Computed values

LuScCCl2 [P2/m] was studied in DFT-LDA (remark: doubtful: it includes the strain energy of another functional's geometry), where its enthalpy of formation equals -1.72 eV atom⁻¹.